Simulation summary

When ZnWO4 in C2/c is calculated with r2SCAN+rVV10, the hole density of states mass is 2.7 m_e, the effective density of valence states at 300 K is 1.1e+20 per cm³ and the distance to the next valence band is 0.29 eV. We ran r2SCAN+rVV10 on PdTeBrCl in P-1 and found that its hole density of states mass is 2.7 m_e, its effective density of valence states at 300 K is 1.1e+20 per cm³ and its distance to the next valence band is 0.07 eV. When Cd(O2)Cl2 in C2/m is calculated with r2SCAN+rVV10, the hole density of states mass is 15 m_e, the effective density of valence states at 300 K is 1.5e+21 per cm³ and the distance to the next valence band of its spin is 0.01 eV. When InBrF in C2/m is calculated with r2SCAN+rVV10, the hole density of states mass is 2.5 m_e, the effective density of valence states at 300 K is 1e+20 per cm³ and the distance to the next valence band is 0.99 eV.